DFT results

monoclinic ZrNb2C3 in #12 by r2SCAN meta-GGA → density 7.35 g/cm³, energy above competing phases 7 meV/atom, cohesive energy 7.66 eV/atom, states at Fermi level 0.29 per eV per atom
AcAlO3 in Pm-3m by DD-RSH-CAM with spin-orbit coupling → calculated excess of the least direct gap over the band gap by DD-RSH-CAM 0.00 eV
tetragonal LaTcO5 in #141 by r2SCAN with independent particles and HSE06's gap, at long wavelengths → long-wave birefringence by independent particles 0.098, long-wave refractive index by independent particles 2.07
rhombohedral Li2SnMoO6 in #146 by r2SCAN+U with the gap of HSE06, with independent particles → film's extinction coefficient k at 248 nm 1.85, film's refractive index n at 248 nm 2.34
orthorhombic ZnTeO3 in #62 by r2SCANh → formation energy -1.26 eV per atom [measured: ZnTeO3 (Pbca): formation enthalpy -717.4 kJ/mol (crystalline)]
monoclinic LiLaYAuO6 in #4, element: Au by r2SCAN, harmonic → lowest optical phonon at Γ (negative if imaginary) by r2SCAN 76 cm⁻¹, highest phonon at Γ without the LO shift by r2SCAN 635 cm⁻¹, lowest phonon among the waves that double the cell (negative if imaginary) by r2SCAN 55 cm⁻¹, most imaginary phonon (negative, or 0 if there is none) by r2SCAN 0 cm⁻¹, top of the phonon spectrum by r2SCAN 665 cm⁻¹, mean phonon frequency by r2SCAN 331 cm⁻¹
ZnInTeI in R3m by r2SCAN+rVV10 → net magnetic moment 0.00 μB per atom
triclinic TlBaLaSi3O9 in #2 by r2SCAN meta-GGA → density 5.16 g/cm³, energy above competing phases 11 meV/atom, cohesive energy 6.23 eV/atom
tetragonal Ba3GaTe4I in #140 by SCAN → volume 37.4 Å³ per atom
K3Pb5ThF17 in Pm by r2SCAN meta-GGA → net magnetic moment 0.00 μB per atom
BaScSb in P4/nmm by r2SCAN+rVV10 → largest atomic moment 0.78 μB, magnetisation 0.23 T, size of the spin polarisation at Fermi level 64 %, lead of parallel spins over the best other order 11 meV per magnetic atom
tetragonal LiCu2AlS4 in #82 by r2SCAN meta-GGA → density 3.23 g/cm³, energy above competing phases 107 meV/atom, cohesive energy 3.87 eV/atom, states at Fermi level 0.72 per eV per atom